* Hf(MeCp)2Me(OMe) adsorbed on amorphous SiO2 with 4.1 Si-CH3 per nm², molecular adsorption, coverage 0.69 nm⁻²: r²SCAN+rVV10 (remark: one small patch, and a learned potential made the glass) shortest nonbonded distance from adsorbate Hf to surface H 3.53 Å, largest change in Hf-C bond length on adsorption -0.054 Å, largest change in C-C bond length on adsorption 0.013 Å